DFT results

The band of the Mo-O stretch of OH bonded to Mo (one mode per cell) at the reacting site after the step O-MoO2Cl* + H2O → O-MoO2(OH)* + HCl (earlier: MoO2Cl2 binds at O-H and loses Cl as HCl) on hydroxylated monoclinic HfO2(-111), with 2.3 terminal OH and 2.3 bridging OH per nm² (1.3 nm² cell) was studied in rev-vdW-DF2 (remark: the product may have lower forms), where its mean length of the stretching bonds equals 1.882 Å.

The band of the O-H stretch of weakly hydrogen-bonded OH bonded to Si (the higher in wavenumber of 2 such; 3 modes per cell) at the reacting site before the step O-H* + Si(nPr)(OMe)3 → O-Si(nPr)(OMe)2* + MeOH on alpha-cristobalite SiO$_2$ (101) surface carrying 4.9 × 10¹⁴ single silanols/cm² (1.6 nm² cell) was studied in DFT-PBEsol, where its mean length of the stretching bonds equals 0.979 Å.

Within rev-vdW-DF2, the band of the Si-N stretch of NH2 bonded to Si (mixed with the motion of the slab's own bonds; 7 modes per cell) at the reacting site before the step N-H* + MoF6 → N-MoF5* + HF on β-Si$_3$N$_4$(0001) with 6.0 NH$_2$/nm² and 6.0 NH/nm² (1.5 nm² cell) (remark: other bonds also changed, which the equation doesn't show) is found to have a mean length of the stretching bonds of 1.741 Å.

Within DFT-PBEsol, the band of the antisymmetric Si-C stretch of CH3 bonded to Si (mixed with the rock of CH3 bonded to Si; skeletal bend at Si bonded to two C, N and O; one mode per cell) at the reacting site before the step O-H* + O-SiMe2(NMe2)* → (O)2SiMe2* + HNMe2 (earlier: SiMe2(NMe2)2 binds at O-H and loses NMe2 as HNMe2) on amorphous InGaZnO$_4$ surface model (OH coverage = 6.9 nm⁻²) (1.2 nm² cell) (remark: one small patch, and a learned potential made the glass) is found to have a mean length of the stretching bonds of 1.860 Å.

Within r²SCAN+rVV10, the band of the Si-O stretch of OH bonded to Si (mixed with the bend of OH bonded to Si; motion of the slab's own bonds; the lower in wavenumber of 2 such; 3 modes per cell) at the reacting site before the step O-H* + HfCl4 → O-HfCl3* + HCl on Si$_{0.5}$Ge$_{0.5}$(100) decorated with OH on each dimer's Si atom and H on its Ge atom, zigzag along the row (1.2 nm² cell) (remark: one random arrangement of the alloy) is found to have a mean length of the stretching bonds of 1.660 Å, a Cartesian force constant between the bond's two atoms (along the bond) of 24.3 eV/Å² and a share of the named motion in the band of 54 %.

Within r²SCAN+rVV10, the band of the symmetric Ru-Si stretch of SiH bonded to three Ru (one mode per cell) at the reacting site after the step SiH3(NiPr2) → SiH3* + NiPr2* on adsorbate-free Ru(0001) (1.0 nm² cell) (remark: the product may have lower forms) is found to have a mean length of the stretching bonds of 2.338 Å and a Cartesian force constant between the bond's two atoms (along the bond) of 7.9 eV/Å².

Within rev-vdW-DF2, the band of the symmetric N-C stretch of CH3 bonded to N (one mode per cell) at the reacting site after the step SiMe3(NMe2) → SiMe3* + NMe2* on Mo(110) bearing 0.5 ML O at threefold hollow sites in a (2×1) arrangement (1.1 nm² cell) (remark: the product may have lower forms) is found to have a mean length of the stretching bonds of 1.471 Å.